near-interface O vacancy in Si4O5N2/Si(001), 1.9 Å into the amorphous Si4O5N2 from interface 1, total charge 0, reaction: Si-Si + H2 → Si-H + H-Si; HSE06 (remark: one path at one site in one model; not checked against measurements); initial-state energy, EIS, with the lone neutral site and H2 in the gas phase as the energy zero 0.43 eV; ETS − E(site⁰) − E(H2, gas) 2.27 eV; final-state energy on the reaction path, measured from the unreacted neutral site and isolated H2 0.10 eV
regular Al-O bond near the interface of amorphous Al2O3 on cubic bixbyite (Ia3̄) In2O3(001), 2.8 Å into the amorphous Al2O3 from interface 1, total charge 0, reaction: Al-O + H2 → Al-H + H-O; r2SCAN+rVV10 (remark: one path at one site in one model; the bonds that change differ from those named; not checked against measurements); initial-state energy, EIS, with the lone neutral site and H2 in the gas phase as the energy zero 0.92 eV; ETS − E(site⁰) − E(H2, gas) 1.75 eV; final-state energy on the reaction path, measured from the unreacted neutral site and isolated H2 1.13 eV
regular Al-O bond near the interface of Al2O3 on cation-terminated In0.5Ga0.5As(001), 1.3 Å into the amorphous Al2O3 from interface 1, the upper cation-terminated (001) face of In0.5Ga0.5As against Al2O3, total charge 0, reaction: among the atoms of Al-O + H2, a step that breaks Ga-O, O-Al, O-Al and H-H and forms Ga-H, In-O and O-H; r2SCAN+rVV10 (remark: one path at one site in one model; the start differs between HSE06 and r2SCAN; not checked against measurements); initial-state energy, EIS, with the lone neutral site and H2 in the gas phase as the energy zero 0.36 eV
near-interface O vacancy in GeO2/Ge(001), 0.6 Å into the amorphous GeO2 from interface 1, total charge 0, reaction: Ge-Ge + H2 → Ge-H + H-Ge; HSE06 (remark: one path at one site in one model; the bonds that change differ from those named; may include a change elsewhere in the stack; not checked against measurements); initial-state energy, EIS, with the lone neutral site and H2 in the gas phase as the energy zero 0.26 eV; ETS − E(site⁰) − E(H2, gas) 1.33 eV; final-state energy on the reaction path, measured from the unreacted neutral site and isolated H2 -0.54 eV
V_O near the a-HfO2/a-In2O3 interface, 6.5 Å into the amorphous In2O3 from interface 2, total charge 0, reaction: the O vacancy + H2 → 2 H on its cations; r²SCAN (remark: one path at one site in one model; not checked against measurements); initial-state energy, EIS, with the lone neutral site and H2 in the gas phase as the energy zero 1.00 eV; ETS − E(site⁰) − E(H2, gas) 1.47 eV; final-state energy on the reaction path, measured from the unreacted neutral site and isolated H2 0.70 eV
O vacancy near the interface of Hf0.5Zr0.5O2/SiO2 on Si(001), 0.1 Å into the amorphous Hf0.5Zr0.5O2 from interface 2, the first interface of SiO2 with Hf0.5Zr0.5O2, total charge 0, reaction: the O vacancy + H2 → 2 H on its cations; r2SCAN+rVV10 (remark: one path at one site in one model; not checked against measurements); initial-state energy, EIS, with the lone neutral site and H2 in the gas phase as the energy zero 1.00 eV; ETS − E(site⁰) − E(H2, gas) 1.14 eV; final-state energy on the reaction path, measured from the unreacted neutral site and isolated H2 -0.65 eV
oxygen vacancy near the interface of a HfO2/SiO2 bilayer on (001)-oriented Si0.5Ge0.5 strained to the lattice parameter of Si, 0.3 Å into the Si0.5Ge0.5 from interface 1, the upper (001) face of Si0.5Ge0.5 against SiO2, total charge 0, reaction: Si-Si + H2 → Si-H + H-Si; HISS (remark: one path at one site in one model; not checked against measurements); initial-state energy, EIS, with the lone neutral site and H2 in the gas phase as the energy zero -0.24 eV; ETS − E(site⁰) − E(H2, gas) 2.32 eV; final-state energy on the reaction path, measured from the unreacted neutral site and isolated H2 0.53 eV
O vacancy near the interface of HfO2/SiO2 on Si(001), 2.1 Å into the amorphous SiO2 from interface 3, the second interface of SiO2 with HfO2, total charge 0, reaction: Si-Si + H2 → Si-H + H-Si; RPBE (remark: one path at one site in one model; not checked against measurements); initial-state energy, EIS, with the lone neutral site and H2 in the gas phase as the energy zero 0.10 eV; ETS − E(site⁰) − E(H2, gas) 1.75 eV; final-state energy on the reaction path, measured from the unreacted neutral site and isolated H2 -1.30 eV